DFT results

## BaCuSi (space group P213)
HSE06 results
theoretical band-gap energy: 0.00 eV

## α-TeO2 (space group P41212), V substituting for Te, 1 in 8
r2SCAN results
net magnetic moment of the simulation cell (spin only): 1 μB
maximum atom-resolved spin moment: 0.744 μB

## cubic Rh₄MgSr (space group F-43m, No. 216), neutral O in an interstitial position, 24 atoms per supercell, pure elements as reference
PBEsol results
ΔEf: -1.69 eV

## chalcopyrite InCuTe₂
LDA results
theoretical energy gap between occupied and unoccupied states: 0.039 eV

## monoclinic HgSbTeI (space group Cm, No. 8), (010) face, d_slab = 4.2 Å
LDA results
conduction band minimum below the vacuum level: 3.73 eV

## monoclinic Al₂NP (space group Cm, No. 8), (010) face, d_slab = 3.5 Å
PBEsol results
E_vac − E_VBM: 6.00 eV

## monoclinic FeNbSe₂ (space group P2₁/c, No. 14), free-standing 2D crystal, 2-layer
GAM results
theoretical band-gap energy: 0.00 eV

## Sc2PdCu (space group Fm-3m), neutral O interstitial, 32-atom cell
PBEsol results
average DOS within approximately ±0.4 eV of the Fermi level: 0.716 states/eV per atom